Simulation summary

With TPSS, we obtain for HfSc2Mn3Ge3 in Amm2 (remark: doubtful: it includes the strain energy of another functional's geometry) a formation energy of -0.56 eV per atom.
Calculations on In3Al2P5 in I-4m2 with DFT-LDA yield a formation energy of -0.36 eV per atom.
Calculations on Cd₂SrAs₂ in P-3m1, No. 164 with HSE06 hybrid DFT yield a formation energy of -0.75 eV per atom.
Calculations on SrRu₂S₄O₂ in C2, No. 5 with DFT (PBEsol) yield a formation energy of -0.85 eV per atom.
With WC, we obtain for LuAgSn in P6₃mc, No. 186 (remark: doubtful: it includes the strain energy of another functional's geometry) a formation energy of -0.56 eV per atom.
With PET-MAD-S 1.6 (machine-learned potential), we obtain for PtPbS in Pca2₁, No. 29 a formation energy of -0.44 eV per atom.
Calculations on cubic perovskite CsVF₃ with DFT (PBEsol) yield a formation energy of -2.56 eV per atom.
With r²SCAN+SOC, we obtain for SrYAuS₃ in Cmcm, No. 63 a formation energy of -1.81 eV per atom.